{"compound": "Ga2SeTe", "space_group": "R3m", "system": "atomically thin sheet, 4 ML", "method": "rVV10", "cleavage energy E_cl [J m⁻²]": 0.36}
{"compound": "gallium orthoniobate (GaNbO4)", "space_group": "Cmmm", "system": "(010) surface plane, t_film = 6.7 Å", "method": "GGA-PBE", "theoretical direct band gap [eV]": 2.889}